DFT results

## InGaZnO$_{4}$ in a low-density amorphous state at 5.24 g/cm³, 96 O atoms, quenched, defect-free, sample ID 8
r2SCAN results
remark: not checked against measurements; a learned potential made the glass
initial-state contribution to the oxygen 1s binding-energy shift, averaged over the 3 sites bonded to 1 indium and 3 zinc atoms and referenced to the average of all oxygen sites: -0.02 eV

## amorphous In-Ga-Zn-O (In:Ga:Zn = 1:1:2), 11 non-hydroxyl O atoms (those within 4 Å of the defect) at interstitial H (charge +1; as a hydroxyl; nearest metals Zn at 2.5 Å, Zn at 2.6 Å, In at 2.8 Å, Zn at 2.8 Å and Zn at 2.9 Å)
r2SCAN results
remark: not checked against measurements; a learned potential made the glass; without the cell's charged background, about 0.2 eV higher per unit of positive charge
initial-state contribution to the mean oxygen 1s binding-energy shift from the same atoms in the absence of the defect: 0.10 eV

## amorphous In-Ga-Zn-O (In:Ga:Zn = 2:1:1), 13 O atoms (those within 4 Å of the defect) at an O vacancy (charge 0; the missing O was bonded to 1 In, 1 Ga and 1 Zn; nearest metals Zn at 1.5 Å, Ga at 1.7 Å, In at 2.1 Å, Ga at 2.9 Å and Zn at 3.5 Å)
r2SCAN results
remark: not checked against measurements; a learned potential made the glass
initial-state contribution to the mean oxygen 1s binding-energy shift from the same atoms in the absence of the defect: -0.07 eV

## Al2SiO5 on GaN(0001), model's 9 O atoms bonded to two Al and one Ga in the amorphous Al2SiO5 in a stack
PBEsol on HSE06 geometries results
remark: atoms' shifts narrowly missed their lab check; one small model of the interface
mean initial-state O 1s core-level shift (CLS), referenced to the average BE inside the a-Al$_{2}$SiO$_{5}$: 0.19 eV
minimum initial-state ΔBE(O 1s) vs. mean line in the a-Al$_{2}$SiO$_{5}$ interior: -0.36 eV
max initial-state ΔE$_{B}$(O 1s) relative to the average E$_{B}$ inside the amorphous Al$_{2}$SiO$_{5}$: 0.49 eV

## amorphous In-Zn-O with In:Zn = 1:1, 10 non-hydroxyl O atoms (those within 4 Å of the defect) at interstitial H (charge -1; as a hydroxyl; nearest metals Zn at 2.5 Å, Zn at 2.5 Å, Zn at 2.6 Å, In at 2.6 Å and In at 2.6 Å)
r2SCAN results
remark: not checked against measurements; a learned potential made the glass; metals trap two of the electrons, and in HSE06 such forms are almost never as stable as charge +1; without the cell's charged background, about 0.2 eV higher per unit of positive charge
initial-state contribution to the mean oxygen 1s binding-energy shift from the same atoms in the absence of the defect: 0.00 eV

## HfO$_{2}$ on the In-terminated InP(001) surface, model's 9 O atoms bonded to two Hf and one In in the amorphous HfO2 in a stack
PBEsol on HSE06 geometries results
remark: atoms' shifts narrowly missed their lab check; one small model of the interface
mean initial-state O 1s core-level shift (CLS), referenced to the average BE inside the a-HfO$_{2}$: 0.13 eV
minimum initial-state ΔBE(O 1s) vs. mean line in the a-HfO$_{2}$ interior: -0.14 eV
max initial-state ΔE$_{B}$(O 1s) relative to the average E$_{B}$ inside the amorphous HfO$_{2}$: 0.35 eV

## a-HfO$_{2}$/a-SiO$_{2}$ stack, model's 13 O atoms bonded to one Hf and one Si in the amorphous SiO2 in a stack
PBEsol on HSE06 geometries results
remark: atoms' shifts narrowly missed their lab check; one small model of the interface; includes this model's interface dipole
mean initial-state O 1s core-level shift (CLS), referenced to the average BE inside the a-HfO$_{2}$: -0.45 eV
minimum initial-state ΔBE(O 1s) vs. mean line in the a-HfO$_{2}$ interior: -0.72 eV
max initial-state ΔE$_{B}$(O 1s) relative to the average E$_{B}$ inside the amorphous HfO$_{2}$: 0.03 eV

## amorphous In-Ga-Zn-O (In:Ga:Zn = 1:3:2), 13 O atoms (those within 4 Å of the defect) at an O vacancy holding one H (charge +1; as H on metal; the missing O was bonded to 1 In, 1 Ga and 1 Zn; nearest metals Zn at 1.7 Å, Ga at 2.0 Å, In at 2.6 Å, Ga at 3.1 Å and Ga at 3.2 Å)
r2SCAN results
remark: not checked against measurements; a learned potential made the glass; without the cell's charged background, about 0.2 eV higher per unit of positive charge
initial-state contribution to the mean oxygen 1s binding-energy shift from the same atoms in the absence of the defect: 0.17 eV

## amorphous In-Ga-Zn-O (In:Ga:Zn = 2:1:2), 12 O atoms (those within 4 Å of the defect) at an O vacancy holding one H (charge +1; as H on metal; the missing O was bonded to 1 In, 1 Ga and 1 Zn; nearest metals Ga at 1.8 Å, Zn at 1.9 Å, In at 2.2 Å, In at 3.5 Å and Ga at 3.5 Å)
r2SCAN results
remark: not checked against measurements; a learned potential made the glass; without the cell's charged background, about 0.2 eV higher per unit of positive charge
initial-state contribution to the mean oxygen 1s binding-energy shift from the same atoms in the absence of the defect: 0.17 eV

## amorphous Ga2O3, 16 O atoms (those within 4 Å of the defect) at an O vacancy holding one H (charge +1; as H on metal; the missing O was bonded to 3 Ga; nearest metals Ga at 1.7 Å, Ga at 2.0 Å, Ga at 2.0 Å, Ga at 2.9 Å and Ga at 3.1 Å)
r2SCAN results
remark: not checked against measurements; a learned potential made the glass; without the cell's charged background, about 0.2 eV higher per unit of positive charge
initial-state contribution to the mean oxygen 1s binding-energy shift from the same atoms in the absence of the defect: 0.22 eV

## amorphous In2O3, 14 O atoms (those within 4 Å of the defect) at an O vacancy holding one H (charge +1; as H on metal; the missing O was bonded to 4 In; nearest metals In at 2.2 Å, In at 2.2 Å, In at 2.4 Å, In at 2.6 Å and In at 3.6 Å)
r2SCAN results
remark: not checked against measurements; a learned potential made the glass; includes a lasting rearrangement of the glass; without the cell's charged background, about 0.2 eV higher per unit of positive charge
initial-state contribution to the mean oxygen 1s binding-energy shift from the same atoms in the absence of the defect: 0.13 eV

## amorphous In-Ga-O with In:Ga = 3:1, 8 non-hydroxyl O atoms (those within 4 Å of the defect) at interstitial H (charge +1; as a hydroxyl; nearest metals In at 2.5 Å, In at 2.7 Å, In at 2.7 Å, In at 2.9 Å and In at 3.2 Å)
r2SCAN results
remark: not checked against measurements; a learned potential made the glass; without the cell's charged background, about 0.2 eV higher per unit of positive charge
initial-state contribution to the mean oxygen 1s binding-energy shift from the same atoms in the absence of the defect: 0.09 eV

## SiO$_{2}$/4H-SiC(11$\bar{2}$0) interface, model's 52 O atoms bonded to two Si in the amorphous SiO2 in a stack
PBEsol on HSE06 geometries results
remark: atoms' shifts narrowly missed their lab check; one small model of the interface
mean initial-state O 1s core-level shift (CLS), referenced to the average BE inside the a-SiO$_{2}$: 0.06 eV
minimum initial-state ΔBE(O 1s) vs. mean line in the a-SiO$_{2}$ interior: -0.25 eV
max initial-state ΔE$_{B}$(O 1s) relative to the average E$_{B}$ inside the amorphous SiO$_{2}$: 0.47 eV

## amorphous In-Ga-Zn oxide (In:Ga:Zn = 3:1:2), 96 O atoms, defect-free, quenched sample 7
r2SCAN results
remark: not checked against measurements; a learned potential made the glass
initial-state contribution to the oxygen 1s binding-energy shift, averaged over the 19 sites bonded to 3 indium and 1 zinc atoms and referenced to the average of all oxygen sites: -0.09 eV
mean O 1s core-level binding-energy shift in the initial-state approximation for the 11 sites bonded to 4 In, with respect to the mean of all O sites: 0.00 eV
mean initial-state O 1s BE shift from the all-site mean for the 8 sites with 1 In, 1 Ga and 1 Zn nearest neighbours: -0.16 eV
mean initial-state O 1s BE shift from the all-site mean for the 7 sites with 1 In, 1 Ga and 2 Zn nearest neighbours: 0.36 eV

## amorphous In-Ga-Zn-O (In:Ga:Zn = 5:1:6), 10 non-hydroxyl O atoms (those within 4 Å of the defect) at interstitial H (charge -1; as a hydroxyl; nearest metals Zn at 2.5 Å, In at 2.6 Å, In at 2.6 Å, Ga at 2.7 Å and Zn at 2.9 Å)
r2SCAN results
remark: not checked against measurements; a learned potential made the glass; it may ionize in a larger cell; metals trap two of the electrons, and in HSE06 such forms are almost never as stable as charge +1; without the cell's charged background, about 0.2 eV higher per unit of positive charge
initial-state contribution to the mean oxygen 1s binding-energy shift from the same atoms in the absence of the defect: -0.07 eV

## amorphous In-Ga-Zn-O (In:Ga:Zn = 3:1:1), 14 non-hydroxyl O atoms (those within 4 Å of the defect) at interstitial H (charge +1; as a hydroxyl; nearest metals In at 2.6 Å, Zn at 2.7 Å, In at 2.7 Å, Ga at 2.7 Å and In at 2.8 Å)
r2SCAN results
remark: not checked against measurements; a learned potential made the glass; without the cell's charged background, about 0.2 eV higher per unit of positive charge
initial-state contribution to the mean oxygen 1s binding-energy shift from the same atoms in the absence of the defect: 0.12 eV

## amorphous In-Ga-Zn-O (In:Ga:Zn = 1:2:1), 14 O atoms (those within 4 Å of the defect) at an O vacancy (charge +2; the missing O was bonded to 1 In, 1 Ga and 1 Zn; nearest metals Zn at 2.1 Å, Ga at 2.7 Å, In at 2.9 Å, Zn at 3.4 Å and Ga at 3.5 Å)
r2SCAN results
remark: not checked against measurements; a learned potential made the glass; includes a lasting rearrangement of the glass; without the cell's charged background, about 0.2 eV higher per unit of positive charge
initial-state contribution to the mean oxygen 1s binding-energy shift from the same atoms in the absence of the defect: 0.07 eV

## amorphous In-Ga-Zn-O (In:Ga:Zn = 1:3:6), 13 O atoms (those within 4 Å of the defect) at an O vacancy (charge +2; the missing O was bonded to 2 In, 1 Ga and 1 Zn; nearest metals In at 2.0 Å, Zn at 2.2 Å, Ga at 2.3 Å, In at 2.7 Å and Zn at 3.3 Å)
r2SCAN results
remark: not checked against measurements; a learned potential made the glass; includes a lasting rearrangement of the glass; without the cell's charged background, about 0.2 eV higher per unit of positive charge
initial-state contribution to the mean oxygen 1s binding-energy shift from the same atoms in the absence of the defect: 0.31 eV

## amorphous In-Ga-O with In:Ga = 1:2, 13 non-hydroxyl O atoms (those within 4 Å of the defect) at interstitial H (charge -1; as a hydroxyl; nearest metals In at 2.6 Å, In at 2.8 Å, Ga at 2.9 Å, Ga at 3.0 Å and Ga at 3.4 Å)
r2SCAN results
remark: not checked against measurements; a learned potential made the glass; metals trap two of the electrons, and in HSE06 such forms are almost never as stable as charge +1; without the cell's charged background, about 0.2 eV higher per unit of positive charge
initial-state contribution to the mean oxygen 1s binding-energy shift from the same atoms in the absence of the defect: -0.18 eV

## amorphous In-Ga-Zn oxide (In:Ga:Zn = 1:4:1), 14 O atoms (those within 4 Å of the defect) at interstitial H (charge -1; as H on metal; nearest metals In at 1.9 Å, In at 2.0 Å, Zn at 2.8 Å, In at 2.9 Å and Ga at 3.2 Å)
r2SCAN results
remark: not checked against measurements; a learned potential made the glass; usually not the lowest form at this charge; without the cell's charged background, about 0.2 eV higher per unit of positive charge
initial-state contribution to the mean oxygen 1s binding-energy shift from the same atoms in the absence of the defect: -0.26 eV

## amorphous In-Ga-Zn-O (In:Ga:Zn = 2:2:1), 98 O atoms, quenched, defect-free, sample ID 8
r2SCAN results
remark: not checked against measurements; a learned potential made the glass
initial-state contribution to the oxygen 1s binding-energy shift, averaged over the 5 sites bonded to 2 gallium and 1 zinc atoms and referenced to the average of all oxygen sites: 0.18 eV
mean O 1s core-level binding-energy shift in the initial-state approximation for the 3 sites bonded to 3 Ga, with respect to the mean of all O sites: 0.45 eV
initial-state contribution to the oxygen 1s binding-energy shift, averaged over the 3 sites bonded to 1 gallium and 2 zinc atoms and referenced to the average of all oxygen sites: 0.00 eV
initial-state contribution to the oxygen 1s binding-energy shift, averaged over the 13 sites bonded to 2 indium and 1 gallium atoms and referenced to the average of all oxygen sites: -0.21 eV
initial-state contribution to the oxygen 1s binding-energy shift, averaged over the 3 sites bonded to 2 indium and 2 gallium atoms and referenced to the average of all oxygen sites: 0.17 eV
mean initial-state O 1s BE shift from the all-site mean for the 7 sites with 2 In, 1 Ga and 1 Zn nearest neighbours: -0.13 eV

## amorphous In-Ga-Zn-O (In:Ga:Zn = 5:1:3), 13 O atoms (those within 4 Å of the defect) at an O vacancy (charge 0; the missing O was bonded to 1 Ga and 2 Zn; nearest metals Ga at 1.6 Å, Zn at 1.7 Å, Zn at 1.7 Å, Zn at 3.0 Å and Zn at 3.2 Å)
r2SCAN results
remark: not checked against measurements; a learned potential made the glass
initial-state contribution to the mean oxygen 1s binding-energy shift from the same atoms in the absence of the defect: -0.02 eV

## amorphous In-Ga-Zn oxide (In:Ga:Zn = 2:3:1), 13 O atoms (those within 4 Å of the defect) at an O vacancy holding one H (charge -1; as H on metal; the missing O was bonded to 1 In and 2 Ga; nearest metals Ga at 2.0 Å, In at 2.1 Å, Ga at 2.2 Å, Ga at 2.6 Å and Ga at 3.4 Å)
r2SCAN results
remark: not checked against measurements; a learned potential made the glass; it may ionize in a larger cell; metals trap two of the electrons, and in HSE06 such forms are almost never as stable as charge +1; without the cell's charged background, about 0.2 eV higher per unit of positive charge
initial-state contribution to the mean oxygen 1s binding-energy shift from the same atoms in the absence of the defect: 0.01 eV

## Mo(110)/amorphous Al$_{2}$O$_{3}$/Mo(110) stack, model's 10 O atoms bonded to four Al in the amorphous Al2O3 in a stack
PBEsol on r2SCAN geometries results
remark: atoms' shifts narrowly missed their lab check; one small model of the interface; the stack has a lower, rebuilt form; the shift's zero is unsure by a few tenths of an eV
O 1s ΔBE (initial state, mean) vs. the a-Al$_{2}$O$_{3}$ average at 3–5.5 Å from the metal: 0.16 eV
lower end of the range of initial-state O 1s XPS shifts relative to the mean line 3 to 5.5 Å away from the metal in amorphous Al$_{2}$O$_{3}$: -0.45 eV
maximum initial-state O 1s core-level shift relative to the mean line in amorphous Al$_{2}$O$_{3}$ 3 to 5.5 Å from the metal: 0.76 eV

## amorphous In-Ga-O with In:Ga = 2:1, 11 non-hydroxyl O atoms (those within 4 Å of the defect) at interstitial H (charge +1; as a hydroxyl; nearest metals In at 2.5 Å, In at 2.6 Å, Ga at 2.6 Å, In at 2.6 Å and In at 2.7 Å)
r2SCAN results
remark: not checked against measurements; a learned potential made the glass; without the cell's charged background, about 0.2 eV higher per unit of positive charge
initial-state contribution to the mean oxygen 1s binding-energy shift from the same atoms in the absence of the defect: 0.15 eV

## TiN(001)/m-ZrO$_{2}$(010)/TiN(001) stack with 5.5 extra O atoms per nm², model's 5 O atoms bonded to one Ti and one Zr in the monoclinic ZrO2(010) in a stack
PBEsol on r2SCAN geometries results
remark: atoms' shifts narrowly missed their lab check; one small model of the interface; the shift's zero is unsure by a few tenths of an eV
mean O 1s binding energy shift in the initial-state approximation with respect to the average line position in monoclinic ZrO$_{2}$(010) at 3 to 5.5 Å from the metal: -0.18 eV
lowest initial-state O 1s XPS chemical shift, referenced to the average peak position in monoclinic ZrO$_{2}$(010) between 3 and 5.5 Å from the metal: -0.37 eV
maximum initial-state O 1s core-level shift relative to the mean line in monoclinic ZrO$_{2}$(010) at 3 to 5.5 Å from the metal: -0.06 eV

## amorphous Ga-Zn oxide (Ga:Zn = 2:1), 12 non-hydroxyl O atoms (those within 4 Å of the defect) at interstitial H (charge +1; as a hydroxyl; nearest metals Ga at 2.4 Å, Zn at 2.5 Å, Ga at 2.7 Å, Ga at 2.8 Å and Zn at 2.8 Å)
r2SCAN results
remark: not checked against measurements; a learned potential made the glass; without the cell's charged background, about 0.2 eV higher per unit of positive charge
initial-state contribution to the mean oxygen 1s binding-energy shift from the same atoms in the absence of the defect: 0.22 eV

## amorphous Ga-Zn oxide (Ga:Zn = 1:1), 13 O atoms (those within 4 Å of the defect) at an O vacancy holding one H (charge +1; as H on metal; the missing O was bonded to 2 Ga and 1 Zn; nearest metals Zn at 1.9 Å, Ga at 2.1 Å, Ga at 2.2 Å, Ga at 3.2 Å and Zn at 3.2 Å)
r2SCAN results
remark: not checked against measurements; a learned potential made the glass; without the cell's charged background, about 0.2 eV higher per unit of positive charge
initial-state contribution to the mean oxygen 1s binding-energy shift from the same atoms in the absence of the defect: 0.03 eV

## lanthanum-doped HfO$_{2}$/SiO$_{2}$ on (001) silicon, model's 2 O atoms bonded to one Hf and one Si in the amorphous SiO2 on the channel's lower face in a stack
PBEsol on HSE06 geometries results
remark: atoms' shifts narrowly missed their lab check; one small model of the interface; includes this model's interface dipole
average initial-state O 1s BE shift vs. the mean BE inside a-SiO$_{2}$ on the channel's top face: -0.81 eV
lowest oxygen 1s binding-energy shift without final-state effects, measured from the mean line position inside the amorphous SiO$_{2}$ on the channel's upper surface: -1.08 eV
highest O 1s binding-energy shift in the initial-state approximation, referenced to the average inside the amorphous SiO$_{2}$ on top of the channel: -0.55 eV